DFT results

Calculations on Zr(CH3NCH2)(N(CH3)2)3 adsorbed on Si-terminated ZrSi2(021) (axes c < a < b) with rev-vdW-DF2 yield a shortest bond from adsorbate Zr to surface Zr of 3.20 Å, a shortest bond from adsorbate Zr to surface Si of 3.22 Å, a shortest bond from adsorbate C to surface Si of 1.95 Å, a shortest bond from adsorbate N to surface Si of 1.86 Å, a C-H bond length within the adsorbate of 1.14 Å and a longest Zr-N bond length within the adsorbate of 2.46 Å.